Compound & System & Theory & Remark & lg(r_net / s⁻¹) per site, competing pathways excluded, T = 150 °C & lg(r_net / s⁻¹) per site, competing pathways excluded, T = 250 °C & lg(r_net / s⁻¹) per site, competing pathways excluded, T = 350 °C & lg(r_net / s⁻¹) per site, competing pathways excluded, T = 450 °C \\
\hline
a-HfO2 (6.7 OH/nm²) & reaction CoCp(CO)2 → Co(CO)2* + C5H5* (CoCp(CO)2 = dicarbonyl(cyclopentadienyl)cobalt), 1.19 nm² supercell, gas pressure 10 Pa & transition-state theory on ωB97M-V//r2SCAN+rVV10 & r2SCAN+rVV10 missed its lab check on sticking probabilities; a lower path may exist; one patch of a glass that a learned potential made; the product can fall back, so it assumes a further step that takes 1 s; the saddle may be that of another motion; with estimated vibrations & -18.9 & -17.9 & -17.3 & -16.8 \\